Calculated properties

Crystal, Space group, Theory, Remark, Formation energy referenced to the I4/mmm phases of TiPt8 and TiAu8 [meV per atom]
TiPt5Au3, "Imm2, No. 44", HISS, doubtful: it includes the strain energy of another functional's geometry, -1.098